{"formula": "BiCaSiO₄Cl", "sg": "P2/c", "xc": "r2SCAN+rVV10", "mean voltage with Li down to 1.5 V [V]": 2.26, "capacity for Li down to 1.5 V [mAh/g]": 214, "change of volume with Li down to 1.5 V [%]": 25, "share of the capacity that fully reducing Bi could supply [%]": 100}
{"formula": "V2P", "sg": "Pnnm", "xc": "r2SCAN", "largest atomic moment [μB]": 0.82, "magnetisation [T]": 0.00, "size of the spin polarisation at Fermi level [%]": 0.00}
{"formula": "FeGa₂Ge (iron gallium germanide)", "sg": "Cmc2₁", "xc": "r2SCAN", "remark": "the magnetic order is undecided", "magnetic moment [μB/atom]": 0.00}
{"formula": "HgBH₄", "sg": "P4₂/mnm", "xc": "HSE06 with spin-orbit coupling", "calculated band gap [eV]": 4.21}
{"formula": "Be₄CN₄", "sg": "P4̄3m", "xc": "HSE06", "calculated band gap [eV]": 3.90}
{"formula": "Mn₃PtSb₂ (manganese platinum antimonide)", "sg": "I4̄2d", "xc": "r2SCAN", "volume [Å³/atom]": 19.8}
{"formula": "Cu₂Ni₃S₄ (copper nickel sulfide)", "sg": "P3̄m1", "xc": "r2SCAN+rVV10", "formation energy [eV/atom]": -0.34}
{"formula": "ZrW₂O₇ (zirconium tungsten oxide)", "sg": "P2₁/c", "xc": "r2SCAN+rVV10", "formation energy [eV/atom]": -2.63}
{"formula": "LuNdCa₂Li₂F₁₂", "sg": "P3", "xc": "r2SCAN0", "remark": "4f moments left out", "magnetic moment [μB/atom]": 0.00}
{"formula": "Rb₃SeS₂", "sg": "Immm", "xc": "HSE06", "calculated least direct gap [eV]": 2.51, "calculated band gap with spin-orbit coupling [eV]": 2.27}
{"formula": "LiCuMnGeO4", "sg": "C2", "xc": "a learned potential, on a structure that the potential relaxed and DFT didn't", "volume by a learned potential, on a structure that it relaxed and DFT didn't [Å³ per atom]": 11.60, "formation energy by a learned potential, on a structure that it relaxed and DFT didn't [eV per atom]": -1.818, "energy above rivals by a learned potential, on a structure that it relaxed and DFT didn't [meV per atom]": 54}
{"formula": "VOF", "sg": "P1", "xc": "HSE06", "calculated band gap [eV]": 2.28}
{"formula": "La-Ti-Co compound La₁₂TiCo₆", "sg": "Cm", "xc": "r2SCAN", "calculated band gap [eV]": 0.00}
{"formula": "Mn₂FeS₃ (manganese iron sulfide)", "sg": "P4/nmm", "xc": "r2SCAN", "volume [Å³/atom]": 17.4}
{"formula": "GeSi₂O₂", "sg": "C2", "xc": "r2SCAN", "volume [Å³/atom]": 17.0}
{"formula": "Ta2VN4", "sg": "I-4m2", "xc": "r2SCAN", "formation energy [eV/atom]": -1.17}
{"formula": "Al₆CdCu₂Fe₅Mg₂", "sg": "P4/mmm", "xc": "r2SCAN+rVV10", "shear modulus [GPa]": 59, "Young's modulus [GPa]": 144}
{"formula": "Na₄Ga₂S₅ (sodium gallium sulfide)", "sg": "P2₁/c", "case": "(010) slab", "xc": "r2SCAN", "surface energy [J/m2]": 0.38}
{"formula": "ordered FeGa₁.₅Al₂.₅", "sg": "C2", "xc": "r2SCAN", "volume [Å³/atom]": 16.2}
{"formula": "Sm4EuNi3C", "sg": "P21/m", "xc": "r2SCAN", "density [g/cm³]": 7.78, "energy above competing phases [meV/atom]": 108, "states at Fermi level [per eV per atom]": 0.76}
{"formula": "Si8C3F22", "sg": "C2", "xc": "rev-vdW-DF2", "volume [Å³/atom]": 15.6}
{"formula": "Ti2RuAl", "sg": "P4/mmm", "xc": "PBEsol", "bulk modulus [GPa]": 160}
{"formula": "TaPd2Se4", "sg": "Pbam", "xc": "r2SCAN+rVV10", "formation energy [eV/atom]": -0.57}
{"formula": "ZrTi₂O₅ (zirconium titanium oxide)", "sg": "Cmc2₁", "xc": "r2SCAN+U", "density [g/cm³]": 4.31}